crystal & space group & theory & remark & result \\
\hline
orthorhombic K2PdBr3Cl & Amm2, orthorhombic & DFT-PBEsol & - & cell volume per atom 31.9 A^3/atom \\
trigonal Zn2Sn4Se5Te & P3m1, trigonal & DFT-PBEsol & - & crystal density 6.453 g/cm^3; mean nearest-neighbour (NN) spacing 2.831 Å; cell length a 4.092 Å; length of lattice vector c 20.02 Å; mean distance d_avg of the 6 nearest atoms from the Zn site 2.749 Å \\
Ba4TaNbO9 & P3c1 & DFT-PBEsol & doubtful: the result may have an error that comes from the set-up or the analysis & effective mass of electrons 2.48 mₑ \\
rhombohedral BaAu2Si & R3m, rhombohedral & HISS & - & theoretical E_gap 0.00 eV \\